Computed values

According to HSE06-D3(BJ)//r2SCAN+rVV10 with a ωB97M-V cluster correction, the etch step (*O)3Si(OH) + H3PO4(g) → (*O)2Si(OH)(OPO(OH)2) + *OH (H3PO4 breaking the Si-O back bond) on amorphous SiO2 surface bearing 4.1 OH per square nanometer (surface Si with pre-reaction bonds to O of 1.59, 1.62, 1.64 and 1.65 Å, of which the 1.65 Å one breaks, lateral cell area 1.45 nm²) (remark: not checked against measurements; one patch of a glass that a learned potential made; one site of one small amorphous model; the surface is metastable, as it has a lower form) has a reactant adsorption energy (negative if bound) of -1.44 eV and a reaction energy from separated reactants to product of -1.33 eV. At the ωB97M-V//r2SCAN+rVV10 level, the reaction GeCl2(g) + H* → GeHCl2* (insertion in a surface bond) at a surface Si atom on H-terminated Si(110) (cell cross-section 1.25 nm² parallel to the surface) (remark: not checked against measurements) shows an adsorption energy before reaction (negative if bound) of -0.46 eV and a reaction energy relative to the separated reactants of -0.82 eV.